formula & space group & theory & bulk modulus K [GPa] \\
\hline
Na4HgTe2 & P4/mmm & r²SCAN & 22 \\
RbW$_5$ReAsTe$_7$ & P1, No. 1 & r²SCAN & 43 \\
SnTiCa4Ge4F30 & R-3, rhombohedral & r²SCAN & 11 \\
Ni7CuGeSi3 & Pm & r²SCAN & 201 \\